Computed values

1. interstitial H in a-InGaZnO4 at a reduced density of 5.24 g/cm³, average of 4 sites, each surrounded by 1 In + 1 Zn: HSE06 hybrid DFT (remark: a learned potential made the glass; probably too shallow; leaves out levels buried in the valence band) filled Kohn-Sham level of H relative to the conduction band minimum, charge -1 -1.93 eV
2. H_i in a-In-Zn-O (In:Zn = 1:5), site-averaged: HSE06 hybrid DFT (remark: a learned potential made the glass; probably too shallow; leaves out levels buried in the valence band, so may be too shallow) filled Kohn-Sham level of H relative to the conduction band minimum, charge -1 -1.62 eV